DFT results

With r2SCAN+rVV10, we obtain for At1 Cl2 Fr1 (R3̄m, No. 166) an E_f of -1.38 eV/atom. With r²SCAN, we obtain for Mo1 Nb6 Ni1 (I4/mmm, No. 139) an E_f of -0.02 eV/atom.